First-principles data

compound, space group, system, theory, remark, result
Mn5Pt, Cmmm, -, PBEsol+DMFT, -, largest lasting moment of a d shell in the paramagnet 1.969 μB; largest instantaneous moment of a d shell 2.730 μB; mass enhancement of the quasiparticles 3.162
tetragonal molybdenum dioxide, -, "biaxial ε_∥ = -0.75%, (110) plane", PBEsol+DMFT, -, largest lasting moment of a d shell in the paramagnet 2.114 μB; largest instantaneous moment of a d shell 2.477 μB
LaRhIn4Si2, P4/mmm, -, PBEsol+DMFT, -, largest lasting moment of a d shell in the paramagnet 0.000 μB; largest instantaneous moment of a d shell 1.103 μB; mass enhancement of the quasiparticles 1.007
FePd2Ga, "P4/mmm, no. 123", -, PBEsol+DMFT, -, largest lasting moment of a d shell in the paramagnet 2.722 μB; largest instantaneous moment of a d shell 2.843 μB
NiTeBr, "R3m, no. 160", at the lattice parameters of RhTeBr, PBEsol+DMFT, -, largest lasting moment of a d shell in the paramagnet 0.243 μB; largest instantaneous moment of a d shell 1.037 μB; mass enhancement of the quasiparticles 1.393
ordered Ta0.5Nb0.5C, "P-6m2, no. 187", at 10 GPa, PBEsol+DMFT, -, largest lasting moment of a d shell in the paramagnet 0.035 μB; largest instantaneous moment of a d shell 1.653 μB; mass enhancement of the quasiparticles 1.027
Mn23C6, "Fm-3m, no. 225", -, PBEsol+DMFT, -, largest lasting moment of a d shell in the paramagnet 1.101 μB; largest instantaneous moment of a d shell 2.301 μB; mass enhancement of the quasiparticles 1.732
NbFe2Co8, "C2/m, no. 12", -, PBEsol+DMFT, -, largest lasting moment of a d shell in the paramagnet 1.612 μB; largest instantaneous moment of a d shell 2.290 μB; mass enhancement of the quasiparticles 2.310
MoW2Se3Te3, P3m1, at 4 GPa, PBEsol+DMFT, -, largest lasting moment of a d shell in the paramagnet 0.109 μB; largest instantaneous moment of a d shell 1.798 μB; mass enhancement of the quasiparticles 1.040
TiAgCoCu, Pmmm, -, PBEsol+DMFT, -, largest lasting moment of a d shell in the paramagnet 0.255 μB; largest instantaneous moment of a d shell 1.664 μB; mass enhancement of the quasiparticles 1.281
ordered Mg0.5Cd0.5CoNiIn, "P-4m2, no. 115", at 2 GPa, PBEsol+DMFT, -, largest lasting moment of a d shell in the paramagnet 0.468 μB; largest instantaneous moment of a d shell 1.411 μB; mass enhancement of the quasiparticles 1.767
Co2NiSi2, "P3m1, no. 156", -, PBEsol+DMFT, -, largest lasting moment of a d shell in the paramagnet 1.255 μB; largest instantaneous moment of a d shell 1.706 μB; mass enhancement of the quasiparticles 2.734
Fe14CoCd, "Cmmm, no. 65", "biaxial ε_∥ = -1.2%, (001) plane", PBEsol+DMFT, -, largest lasting moment of a d shell in the paramagnet 2.062 μB; largest instantaneous moment of a d shell 2.471 μB
CoOBr, Pmmn, -, PBEsol+DMFT, -, largest lasting moment of a d shell in the paramagnet 0.689 μB; largest instantaneous moment of a d shell 1.370 μB
MgCdRh8Zn4Ge2, I4/mmm, -, PBEsol+DMFT, -, largest lasting moment of a d shell in the paramagnet 0.048 μB; largest instantaneous moment of a d shell 1.093 μB; mass enhancement of the quasiparticles 1.133
KCrF2Cl2, "P4/mmm, no. 123", at the lattice parameters of KTiF2Cl2, PBEsol+DMFT, -, largest lasting moment of a d shell in the paramagnet 2.985 μB; largest instantaneous moment of a d shell 3.088 μB
NbNiSi, Pnma, -, PBEsol+DMFT, -, largest lasting moment of a d shell in the paramagnet 0.118 μB; largest instantaneous moment of a d shell 1.725 μB; mass enhancement of the quasiparticles 1.187
NiRhAl2, Imm2, -, PBEsol+DMFT, -, largest lasting moment of a d shell in the paramagnet 0.106 μB; largest instantaneous moment of a d shell 1.127 μB; mass enhancement of the quasiparticles 1.232
BeCu4S5, "R3m, no. 160", "biaxial ε_∥ = -0.5%, (11-20) plane", PBEsol+DMFT, -, largest lasting moment of a d shell in the paramagnet 0.031 μB; largest instantaneous moment of a d shell 0.562 μB; mass enhancement of the quasiparticles 1.037
Ru2Mn, "P-3m1, no. 164", -, PBEsol+DMFT, not the ground state, largest lasting moment of a d shell in the paramagnet 2.945 μB; largest instantaneous moment of a d shell 3.264 μB
iron platinum, "Amm2, no. 38", -, PBEsol+DMFT, -, largest lasting moment of a d shell in the paramagnet 2.698 μB; largest instantaneous moment of a d shell 2.894 μB
ordered Mo0.5W0.5TlO4, "Cmmm, no. 65", -, PBEsol+DMFT, -, largest lasting moment of a d shell in the paramagnet 0.757 μB; largest instantaneous moment of a d shell 1.713 μB; mass enhancement of the quasiparticles 1.876
Sr2RuAlO6, "Fm-3m, no. 225", "biaxial ε_∥ = -1%, (001) plane", PBEsol+DMFT, not the ground state, largest lasting moment of a d shell in the paramagnet 2.284 μB; largest instantaneous moment of a d shell 2.609 μB
Nb4N5, I4/m, -, PBEsol+DMFT, -, largest lasting moment of a d shell in the paramagnet 0.065 μB; largest instantaneous moment of a d shell 1.551 μB; mass enhancement of the quasiparticles 1.073